Calculated properties

Calculations on Li5IrO4 (C2/m) with DFT (r2SCAN) yield an energy above hull of 28 meV/atom, a cohesive energy of 4.36 eV/atom, a density of 4.85 g/cm³ and a formation energy with spin-orbit coupling of -1.726 eV/atom.